DFT results

Compound	Space group	Case	Method	Result
Ag2HgSnTe4	I-42m	-	DFT (r2SCAN)	E_f -0.18 eV atom⁻¹
HgHfS2	R-3m	-	Boltzmann equation in r²SCAN+D4	mode-averaged phonon linewidth normalized by frequency at 300 K in r2SCAN with van der Waals corrections 22.6 %
CaSc2S4	Pnma	-	DD-RSH-CAM	calculated DD-RSH-CAM direct–fundamental gap difference E_g,dir − E_g 0.00 eV
CuNi3O6	P-1	gap: HSE06, wavelength: 248, period: 100, width: 30, height: 150	Meep, on r²SCAN	polarization extinction ratio (PER) of the wire grid at 248 nm 17.6 dB; wire-grid polarizer transmittance at 248 nm 42 %